First-principles data

TaSe2 (R-3m) (cell parameters taken from TaS2) was studied in rVV10, where its density of states within about 0.2 eV of the Fermi level equals 0.490 states/eV per atom, its shear modulus (Hill average) equals 45.48 GPa, its Young's modulus (Hill average) equals 117.5 GPa, its elastic constant C11 equals 176.9 GPa, its elastic constant C12 equals 52.81 GPa and its elastic constant C13 equals 57.06 GPa.
C2N2O6S2 (C2/c) (4.5 GPa) was studied in PET-OMat-S+D3(BJ) (machine-learned potential), where its lowest optical phonon at the zone centre (negative if imaginary) equals 75.60 cm⁻¹.
CoAgRu (P3m1) was studied in PBEsol (remark: doubtful), where its energy of formation equals 0.3 eV per atom.
Cu2Ag2EuNaGe4 (C222) was studied in SevenNet-0 (machine-learned potential), where its shear modulus (Hill average) equals 16.98 GPa, its Young's modulus (Hill average) equals 46.83 GPa, its Poisson's ratio (Hill average) equals 0.379, its longitudinal speed of sound in a polycrystal equals 3.574 km/s, its transverse speed of sound in a polycrystal equals 1.575 km/s and its elastic Debye temperature equals 196.3 K.